Calculated properties

Within r²SCAN+rVV10, HfTeSe [P3m1, no. 156] is found to have a formation energy of -1.25 eV/atom. Within r²SCAN+rVV10, C10H12F6O6 [P21/c] is found to have a formation energy of -0.85 eV/atom. Within r²SCAN+U+rVV10, V6O5F19 [P1] is found to have a formation energy of -2.73 eV/atom. Within DFT-r2SCAN, Al₈Mg₃Ca [P3m1, no. 156] is found to have a formation energy of -0.09 eV/atom. NiPt6Zn5 [Immm] was studied in DFT-r2SCAN, where its formation energy equals -0.54 eV/atom. Ga₄CuIrSc₂ [Amm2, no. 38] was studied in DFT-r2SCAN, where its formation energy equals -0.68 eV/atom. Within r²SCAN+rVV10, IrRhLa₄Te₂ [P2/m, no. 10] is found to have a formation energy of -1.27 eV/atom. CrAsSe₃ [Pnma, no. 62] was studied in r²SCAN+rVV10, where its formation energy equals -0.49 eV/atom. CaBiO2I [Cmcm] was studied in DFT-r2SCAN, where its formation energy equals -2.00 eV/atom. Within DFT-r2SCAN, Co₃YGe₂ [P6/mmm, no. 191] is found to have a formation energy of -0.35 eV/atom. Na2B2Se7 [C2/c] was studied in DFT-r2SCAN, where its formation energy equals -0.51 eV/atom. NpAc₃K₄S₈ [R3̄m, no. 166] was studied in r²SCAN+rVV10, where its formation energy equals -2.12 eV/atom. Within DFT-r2SCAN, Hf3NiRhAuAl3 [P-6] is found to have a formation energy of -0.77 eV/atom. Within DFT-r2SCAN, Mn₃Mo₃C [Fd3̄m, no. 227] is found to have a formation energy of -0.05 eV/atom. Ca₄Sr₂Sb₃F₂ [I4/mmm, no. 139] was studied in r²SCAN+rVV10, where its formation energy equals -1.99 eV/atom. Within DFT-r2SCAN, CaZnSi [P63/mmc] is found to have a formation energy of -0.51 eV/atom. CuGeO₃ [P1̄, no. 2] was studied in r²SCAN+U, where its formation energy equals -1.44 eV/atom. ZrCuKSe₃ [Cmcm, no. 63] was studied in DFT-r2SCAN, where its formation energy equals -1.33 eV/atom. Within r²SCAN+U+rVV10, Co5FeO12 [C2/m] is found to have a formation energy of -0.86 eV/atom. Cu₂SbSe₄ [P4̄2m, no. 111] was studied in DFT-r2SCAN, where its formation energy equals -0.15 eV/atom. Within r²SCAN+rVV10, NaTl2InBr4 [P2/m] is found to have a formation energy of -1.06 eV/atom. Within DFT-r2SCAN, SnGa₂Pd₈ [Immm, no. 71] is found to have a formation energy of -0.51 eV/atom. K₂C₅O₉N₈ [P1̄, no. 2] was studied in DFT-r2SCAN, where its formation energy equals -0.24 eV/atom. Rh₅CsTe₈ [C2/m, no. 12] was studied in r²SCAN+rVV10, where its formation energy equals -0.54 eV/atom.